Q: What does hybrid DFT (HSE06) give for Sc3IrO7 (C2221) (remark: not the ground state)?
A: The largest local magnetic moment (spin contribution) is 1.055 μB.

Task: estimate the DFT (PBEsol) result for the (010) face of TiNbMo₄ intermetallic (Cmmm) (t_film = 14.3 Å).
Answer: surface formation energy 4.10 J/m²